Simulation summary

PBEsol gives orthorhombic CaPd6Bi (space group Cmmm, #65) a calculated band gap E_g of 0.00 eV. rev-vdW-DF2 predicts that As4Te5 (space group P21/m) (at 2 GPa) has a calculated band gap E_g of 0.00 eV. DD-RSH-CAM predicts that monoclinic Ca2Ti2SnO8 (space group C2/m, #12) (+1.5% [001] uniaxial strain) has a calculated band gap E_g of 6.43 eV. vdW-DF3-opt2 predicts that tetragonal PtAu4Ag4 (space group I4/mmm, #139) has a calculated band gap E_g of 0.00 eV.